First-principles data

formula	symmetry	method	remark	alloy formation enthalpy from the Pmn21 parent compounds In2NAs and Ga2NAs [meV/atom]
InGaNAs	Pm	r2SCAN	doubtful: it includes the strain energy of another functional's geometry	8.135